1T-SnSe2 (P-3m1), sheet, 1 layer by PBE+D3(BJ) → formation enthalpy -0.27 eV per atom
PdNiCo4Fe6 (I4/mmm) by DFT (PBE) → formation enthalpy -0.01 eV per atom